Calculated properties

HSE06 hybrid DFT gives Mo substituting for Ti in ScHfTi2Sb2 [I4mm] (1 in 10) a density of states within about 0.4 eV of the Fermi energy of 0.529 states/eV per atom.
DFT (PBEsol) predicts that Ag on the In site in InRh7 [Fm-3m, cubic] (1 in 4) has a density of states within about 0.4 eV of the Fermi energy of 1.160 states/eV per atom.